First-principles data

SiH/SnSe₂ bilayer / r2SCAN+rVV10 with HSE06 band edges (remark: unreliable, as it has next to no gap) / conduction band offset E_c(SiH) − E_c(SnSe₂): 2.342 eV
VPd₂/Si(100) interface / r2SCAN meta-GGA / γ_int: -0.78 J m⁻²
rock-salt InTe(111)/cubic GaP(110) contact / r2SCAN+rVV10 with HSE06 band edges (remark: this method failed a lab check: a barrier's change between two metals on one substrate) / n-SBH: 1.12 eV / p-SBH: 1.09 eV
V₂AlC/6H-SiC(0001̄) interface / r2SCAN meta-GGA / γ_int: 0.39 J m⁻²
AlAs₁₋ₓSbₓ (x = 0.5625)–In₀.₁₈₇₅Ga₀.₈₁₂₅As₀.₂₅Sb₀.₇₅ heterointerface (substrate: InAs(001)) / HSE06+SOC / conduction band offset E_c(In₀.₁₈₇₅Ga₀.₈₁₂₅As₀.₂₅Sb₀.₇₅) − E_c(AlAs₀.₄₃₇₅Sb₀.₅₆₂₅): -0.466 eV / valence band offset E_v(AlAs₀.₄₃₇₅Sb₀.₅₆₂₅) − E_v(In₀.₁₈₇₅Ga₀.₈₁₂₅As₀.₂₅Sb₀.₇₅): -0.514 eV / theoretical E_g(AlAs₀.₄₃₇₅Sb₀.₅₆₂₅): 1.336 eV / theoretical E_g(In₀.₁₈₇₅Ga₀.₈₁₂₅As₀.₂₅Sb₀.₇₅): 0.356 eV
Fm-3m GdSb(100) on P-3m1 ZrS2(0001) / r2SCAN+rVV10 / shortest film–substrate distance: 2.91 angstrom / interfacial dipole: -1.29 eV
monoclinic Ta₂O₅(100)/orthorhombic Gd₃GaO₆(110) / r2SCAN+rVV10 with HSE06 band edges (remark: 4f levels left out) / valence band offset E_v(Ta₂O₅) − E_v(Gd₃GaO₆): -1.25 eV / conduction band offset E_c(Ta₂O₅) − E_c(Gd₃GaO₆): -1.89 eV
Cu(111) on top of Si₂N₂O(110) / r2SCAN+rVV10 / interface spacing: 1.82 angstrom
Ni₃Si/Si(100) interface, with Sr segregation / r2SCAN with HSE06 band edges (remark: this method failed its lab check) / n-SBH: 0.40 eV / p-SBH: 0.72 eV
P6/mmm YSi2(10-10) on F-43m ZnTe(100) / r2SCAN+rVV10 with HSE06 band edges (remark: this method failed a lab check: a barrier's change between two metals on one substrate) / n-SBH: 1.69 eV / p-SBH: 0.35 eV
tetragonal Ta₂B(101)/tetragonal Ga₂AsP(100) [zincblende (110)] contact / r2SCAN+rVV10 with HSE06 band edges (remark: this method failed a lab check: a barrier's change between two metals on one substrate) / n-SBH: 0.85 eV / p-SBH: 0.91 eV
hexagonal BN(0001)/β-Zr₂N₂S(0001) junction / r2SCAN+rVV10 / ideal work of separation: 0.68 J m⁻² / shortest film–substrate distance: 1.58 angstrom / interfacial dipole: -0.05 eV
F-43m BP(110) on Fm-3m PbS(100) / r2SCAN+rVV10 / ideal work of separation: 0.65 J m⁻² / shortest film–substrate distance: 1.94 angstrom / interfacial dipole: 1.01 eV
tetragonal InGaP₂(001) [zincblende (100)]/tetragonal PrOCl(001) junction / r2SCAN+rVV10 / ideal work of separation: 0.61 J m⁻² / shortest film–substrate distance: 2.70 angstrom / interfacial dipole: 0.12 eV
B2 YAg(100)/tetragonal SrHCl(001) junction / r2SCAN+rVV10 (remark: this method failed a lab check: work of separation) / ideal work of separation: 0.49 J m⁻²
P-3m1 AgScSe2(10-12) on Fm-3m Li3Sb(111) / r2SCAN+rVV10 with HSE06 band edges / valence band offset E_v(AgScSe₂) − E_v(Li₃Sb): -1.00 eV / conduction band offset E_c(AgScSe₂) − E_c(Li₃Sb): -0.68 eV